Simulation summary

O3Te [Pnna] / SCAN (remark: doubtful: it includes the strain energy of another functional's geometry) / relative energy vs. the R-3c polymorph: 40.48 meV/atom